First-principles data

Calculations on triclinic Cd2Zn2Hg2S5Te (space group P1) with HSE06 yield a ΔH_mix relative to Cd2Zn4S5Te (P3) and Cd2Hg4S5Te (P3) of 4.376 meV per atom.